formula; space group; theory; heat of formation [eV atom⁻¹]
Mg2AgBiO4; Pmc21; PBEsol; -1.5